First-principles data

Crystal & Symmetry & Case & Method & Remark & Result \\
\hline
amorphous SiO2 with 4.1 OH per nm² & - & HfI4 adsorbed on a full inhibitor layer of bis(dimethylamino)dimethylsilane (bound by SiMe2(NMe2)2 + H* → SiC4H12N* + C2H7N; 2.1 per nm²), less one molecule per cell,, 1.45 nm² cell, gas at 10 Pa & transition-state theory on ωB97M-V//r2SCAN+rVV10 & not checked against measurements; one patch of a glass that a learned potential made; the reference layer relaxed to a lower form; the slab has a lower form; with estimated vibrations & base-10 logarithm of the equilibrium fractional coverage of the intact adsorbate at 250 °C, without reactions -2.4 \\
Cu(111) (clean surface) & - & reaction [C5H7O2]* + Ru(tmm)(CO)3 → [C5H7O2]Ru(tmm)(CO)2* + CO (Ru(tmm)(CO)3 = tricarbonyl(trimethylenemethane)ruthenium) at a full inhibitor layer of acetylacetone (enol) (bound by Hacac → C5H7O2* + ½ H2; 2.7 per nm²), surface cell area 1.48 nm², p = 10 Pa & transition-state theory on optB88-vdW//r2SCAN+rVV10 & not checked against measurements; from a constrained structure, not a true saddle; the final products' energy is unknown; with estimated vibrations & log10 of the net rate per site in s⁻¹ at 150 °C, ignoring competing reactions -18.7; log10 of the net rate per site in s⁻¹ at 250 °C, ignoring competing reactions -15.2; log10 of the net rate per site in s⁻¹ at 350 °C, ignoring competing reactions -12.7 \\
the reaction AlH3* → AlH2* + H* on Al-terminated θ-CuAl2(001) & - & - & harmonic transition-state theory on optB88-vdW//rev-vdW-DF2 & the same calculation in rev-vdW-DF2 missed its lab check on barriers; the saddle is mainly another motion than the bond's breaking & log10 of the forward rate constant in s⁻¹ at 200 °C 8.8; log10 of the forward rate constant in s⁻¹ at 300 °C 9.6; log10 of the forward rate constant in s⁻¹ at 400 °C 10.2; log10 of the reverse reaction rate per site in s⁻¹ at unit coverages and 300 °C 10.3; log10 of the probability of reaction per surface impingement from the gas at 300 °C 0.0 \\
a-Al2O3 on a-InGaZnO4 & - & O atom (bonded to 2 Al at 1.76 to 1.82 Å and 1 Ga at 1.96 Å; 0.9 Å into the amorphous Al2O3 from the interface) in a stack & HSE & one small model of the interface & q_O (IAO, ground state) -0.88 e \\
the reaction cymene* → cyclo[C(CH(CH2)(CH3))CHCHC(CH3)CHCH]* + H* on Ru(10-15) & - & cymene: p-cymene & r2SCAN+rVV10//rev-vdW-DF2 & not checked against measurements & ΔE_rxn (species adsorbed separately) -0.42 eV \\
amorphous mixed oxide of indium, gallium and zinc in the atomic proportions 3:1:2 & - & Zn atom (bonded to 5 O; to 4 O without the defect; 3.78 Å from the defect) at interstitial H (charge -1; as H on metal; nearest metals Ga at 1.6 Å, Zn at 2.1 Å, In at 3.1 Å, Zn at 3.2 Å and In at 3.3 Å) & r²SCAN & such values missed their lab check; a learned potential made the glass; usually not the lowest form at this charge; includes a lasting rearrangement of the glass & ⁶⁷Zn NMR quadrupolar coupling parameter C_Q 23.5 MHz; asymmetry η_Q of the quadrupole coupling tensor 0.67 \\
pristine (001) facet of C54-type TiSi2 & - & O atom (bonded to C, and to Ti of the surface) of intact adsorbed CO, coverage 0.64 × 10¹⁴ cm⁻² & RPBE ΔSCF on r2SCAN+rVV10 geometries & not checked against measurements; the thin slab distorts; the surface is metastable, as it has a lower form & ΔE_B(O 1s) relative to C-bonded O in CO gas with the surface's pre-adsorption work function added -8.27 eV \\
the aqueous equilibrium [Zr(OH)2(H2O)6]²⁺ + C2H5NO2 ⇌ [Zr(C2H5NO2)(OH)2(H2O)4]²⁺ + 2 H2O & - & ligand, in any protonation state: glycinate & LC-ωPBE-D3(BJ)/SMD//B3LYP-D4 with no outer waters & not checked against measurements, and ωB97M-V/SMD's mean absolute error on binding constants is 8.1 log units & logarithmic equilibrium constant log K at 25 °C 7.3 \\
hydroxylated monoclinic ZrO2(-111), with 4.5 bridging OH per nm² & - & MoO2Cl2 adsorbed on a full inhibitor layer of acetylacetone (enol) (bound by Hacac + OH* → C5H7O2* + H2O; 3.0 per nm²), less one molecule per cell,, 1.33 nm² cell, gas at 10 Pa & transition-state theory on HSE06-D3(BJ)//r2SCAN+rVV10 & not checked against measurements; the reference layer relaxed to a lower form; with estimated vibrations & base-10 logarithm of the equilibrium fractional coverage of the intact adsorbate at 400 °C, without reactions -2.6 \\
polar orthorhombic (Pca21) ZrO2 with Al on 12.5% of the cation sites and compensating vacancies on 3.12% of the O sites, with the dopants filling adjacent cation planes in turn, normal to the polar phase's b axis & - & stress-free, Zr28Al4O62 cell & HSE & the polar phase is strongly distorted; linear only in small fields & mean static dielectric constant at fixed strain 28.7; static k value along the long a-axis at fixed strain 20.4; constant-strain static dielectric constant, b-axis component 27.1; static dielectric tensor component ε_33 at fixed strain, with 3 along the polar axis c 38.7 \\
gaseous OsS & - & name: osmium monosulfide & PBE0-D3(BJ)//ωB97X-D3(BJ) & not checked against measurements; includes a large, rough spin-orbit shift & EA_v 2.22 eV; electron affinity E(optimized neutral) − E(optimized anion) 2.23 eV; anion vertical electron detachment energy (VEDE) 2.24 eV \\
HfCl4 on the clean rutile SnO2(110) surface & - & adsorbed without dissociation, 0.78/nm² & r2SCAN+rVV10 & partly dissociated, with a bond stretched by over 18%; at best metastable, as a reacted form is lower in r2SCAN+rVV10 & net atoms-in-molecules (Bader) charge on the adsorbate 0.10 e; vacuum level shift upon adsorption 0.61 eV \\
Si(110):H & - & reaction SnCl4(g) + H* → SnCl3* + HCl(g) (exchange with a surface group; the two bonds swap partners) at a surface Si atom, 1.25 nm² slab cell & rev-vdW-DF2//r2SCAN+rVV10 & not checked against measurements & activation energy with respect to the adsorbed reactant 1.69 eV; TS energy vs. separated reactants 1.36 eV; E_a,rev (from adsorbed products) 1.76 eV; overall kinetic barrier for reaction and desorption (largest cumulative climb between any state and a later one) 1.69 eV \\
hcp Cd & P63/mmc, no. 194 & - & r2SCAN + Boltzmann transport with electron-phonon scattering & the phonons aren't converged & phonon-limited electrical resistivity along a at 295 K 11.6 uOhm cm; ρ_c(295 K), phonon-limited 19.8 uOhm cm; phonon-limited resistivity 3/Tr(σ) at 295 K 13.5 uOhm cm; electron mean free path at 295 K, ρλ/ρ_ph 9.18 nm \\
Br loss from SiBr2N(CH3)2* to give SiBrN(CH3)2* and Br* on the Si-terminated (10-11) facet of hexagonal-phase MoSi2 & - & - & r2SCAN+rVV10//rev-vdW-DF2 & not checked against measurements; the surface itself rearranges & ΔE_rxn (species adsorbed separately) -0.89 eV \\
F-43m SiGe containing 7.3×10²⁰ cm⁻³ of In_Ge defects (3.12% of Ge sites) & - & ordered alloy supercell, periodic charge-neutral doping, pristine r2SCAN lattice constants, SOC not included & HSE06 on r2SCAN geometries & not checked against measurements & E_F depth below E_V (undoped host in the RBA, same hole density p) 0.291 eV; electronic density of states at E_F from the undoped band structure, held rigid with the same number of valence band holes 4e+21 per eV per cm³ \\
a free-standing (100) film of 6 cation layers cut from polar orthorhombic (Pca21) HfO2 & - & polar axis c, with 2 × (O added as a peroxide) on each face per 25 Å² cell & one-shot HSE06 on r2SCAN+rVV10 orbitals and geometries & this method missed its lab check; the k-mesh can miss a band edge & ionisation potential from the bulk valence band maximum averaged over the two faces 9.89 eV \\
isolated Mn⁰–Ba⁰ atom pair & - & lowest-energy spin-unrestricted solution found & scalar-relativistic r2SCAN & - & spin-squared expectation value ⟨S²⟩ at 0.7 Å 0.76; spin-squared expectation value ⟨S²⟩ at 0.8 Å 0.76; spin-squared expectation value ⟨S²⟩ at 0.9 Å 0.75; spin-squared expectation value ⟨S²⟩ at 1 Å 0.75; spin-squared expectation value ⟨S²⟩ at 1.1 Å 0.76; spin-squared expectation value ⟨S²⟩ at 1.2 Å 0.75 \\
gas-phase electron-impact dissociative ionization e + HfOI → HfO⁺ + I + 2e & - & - & B2GP-PLYP-D3(BJ)//ωB97X-D3(BJ) & not checked against measurements & reaction threshold energy from thermochemistry at 0 K 10.69 eV \\
4H-SiC & P63mc & Li on Si's site, 4H polytype, quasi-cubic (k) Si site, charge -3, no free-carrier scattering, averaged over directions & r2SCAN + T-matrix and Boltzmann transport & this method missed its lab check on dopants that give free carriers; the defect's scattering is probably a little low & concentration of defects at which the phonon thermal conductivity at 300 K falls by 10% 1.5e+19 per cm³; concentration of defects at which the phonon thermal conductivity at 300 K falls by 50% 2.4e+20 per cm³ \\
amorphous InGaZnO4 (a-InGaZnO4) & - & O atom (bonded to 1 In and 3 Zn; 3.95 Å from the defect) at interstitial H (charge -1; as a hydroxyl; nearest metals Zn at 2.5 Å, Ga at 2.6 Å, Ga at 2.6 Å, Zn at 2.7 Å and In at 3.0 Å) & r²SCAN & such values missed their lab check; a learned potential made the glass; it may ionize in a larger cell; metals trap two of the electrons, and in HSE06 such forms are almost never as stable as charge +1; includes a lasting rearrangement of the glass & electric quadrupole coupling constant C_Q of the O-17 nucleus 3.19 MHz; asymmetry η_Q of the quadrupole coupling tensor 0.34 \\
adsorbate-free Mo(110) surface & - & ordered monolayer of the sulfonic acid C18H38O3S (R-SO3H → RSO3* + ½ H2, R = octadecyl), 4.77 molecules/nm², 1 per cell & BEEF-vdW on rev-vdW-DF2 geometries & not checked against measurements & average reaction energy per adsorbate (uncoated surface and gas as reference, negative = favourable) -3.26 eV; bare-substrate work function 4.79 eV \\
α-Al2O3 & R-3c, no. 167 & O_{i}–Ga_{Al} center, in the q = -2 charge state & r²SCAN & such values missed their lab check, which had only other elements & initial-state Al 2p core-level binding-energy shift relative to the perfect crystal, averaged over 2 atoms 1.7 Å from the defect center -0.53 eV; Al 2p binding energy shift relative to defect-free bulk in the initial-state approximation (single atom 2.0 Å from the defect centre) -0.69 eV; Al 2p binding energy shift relative to defect-free bulk in the initial-state approximation (single atom 2.8 Å from the defect centre) -0.59 eV; Al 2p binding energy shift relative to defect-free bulk in the initial-state approximation (single atom 3.7 Å from the defect centre) -0.54 eV \\
negative-ion formation pathway Ti(OH) + e⁻ → OH⁻ + Ti in the gas phase & - & - & CCSD(T)//ωB97X-D3(BJ) & not checked against measurements; a ground state's spin is unsure & reaction threshold energy from thermochemistry at 0 K 2.59 eV \\
short-circuited Ru(0001)/Pca2_1-Hf0.5Zr0.5O2(111)/Ru(0001) heterostructure & - & 6 cation planes thick, ordered alloy, hcp Ru strained to fit the film, abrupt single-domain model, polarization counted from cubic fluorite, with Y in place of all the outermost cations and 1/2 O removed for each outermost cation at its top interface, polarized away from the top interface, planes counted from the interface that the polarization points away from & r2SCAN+rVV10 & not checked against measurements & N(E_F) in cation plane 1 0.067 per eV per cation; N(E_F) in cation plane 2 0.0020 per eV per cation; N(E_F) in cation plane 3 9.8e-05 per eV per cation; N(E_F) in cation plane 4 0.00029 per eV per cation; N(E_F) in cation plane 5 0.0056 per eV per cation; N(E_F) in cation plane 6 0.11 per eV per cation \\
gas-phase abstraction Ni(EtCp)2 + OH → Ni(cyclo[C(CHCH3)CHCHCHCH])(EtCp) + H2O & - & - & ωB97M-V//ωB97X-D3(BJ) & this method missed its lab check on activation energies & activation enthalpy at 298 K relative to the separated reactants on the doublet surface -10.0 kJ mol⁻¹ \\
an O vacancy in amorphous In-Ga-Zn oxide (In:Ga:Zn = 1:3:2) & - & mean over samples & DD-PBE0 + transition-state theory with r2SCAN prefactors & a learned potential made the glass; not checked against measurements & activation energy of the defect's diffusivity at charge +2, 100 to 400 °C 1.63 eV \\
a-HfO2 on a-Al2O3 & - & Hf atom (bonded to 6 O at 1.98 to 2.22 Å; 2.3 Å from the defect's centre; 3.7 Å into the amorphous HfO2 from the interface) at an O vacancy (charge +2; 4.1 Å into the amorphous HfO2 from the interface) in a stack & r2SCAN ΔSCF on HSE06 geometries & atoms' shifts narrowly missed their lab check; one small model of the interface; the frozen core made Hf's shifts 21% too large in test molecules & Hf 4f BE shift vs. the same atom without the defect 0.56 eV \\
H atom loss from gaseous AlH2(AsH3) upon electron attachment, with rearrangement of the AlH(AsH3)⁻ fragment & - & - & PBE0-D3(BJ)//ωB97X-D3(BJ) & not checked against measurements & reaction threshold energy from thermochemistry at 0 K 0.10 eV \\
the reaction Al(CH2CHCH2)(N(CH3)2)* → Al(N(CH3)2)* + CH2CHCH2* on Al/Co-terminated CoAl(110) & - & - & harmonic transition-state theory on RPBE//rev-vdW-DF2 & - & log10 of the forward rate constant in s⁻¹ at 200 °C 13.0; log10 of the forward rate constant in s⁻¹ at 300 °C 13.1; log10 of the forward rate constant in s⁻¹ at 400 °C 13.1; log10 of the reverse reaction rate per site in s⁻¹ at unit coverages and 300 °C 5.6 \\
SOCl2 on NH-terminated TiN(111), with 1 ML NH in the next-layer N sites & - & adsorbed without dissociation, 1.08/nm² & r2SCAN+rVV10 & an idealized termination; at best metastable, as a reacted form is lower in r2SCAN+rVV10; a bond of the surface opens & shortest interfacial O-Ti bond, adsorbate O to substrate Ti 1.89 Å; N-H(surf)···Cl hydrogen bond length (shortest, H···Cl) 2.13 Å; largest S-Cl bond length change upon adsorption 0.305 Å; largest S-O bond length change upon adsorption 0.179 Å \\
zircon (ZrSiO4) & - & V_{O}, ground-state configuration in each charge state & r²SCAN & not checked against measurements & relaxation volume of the defect with charge -1, electron chemical potential at the VBM -0.1 Å3; relaxation volume for q = -1, E_F at the CBM -4.5 Å3 \\